With r²SCAN, we obtain for Hf3V2Ge3 (P63/mcm) a ΔHf of -0.69 eV/atom.

Calculations on Ti3SnC2 (No. 194) with LDA yield a ΔHf of -0.90 eV/atom.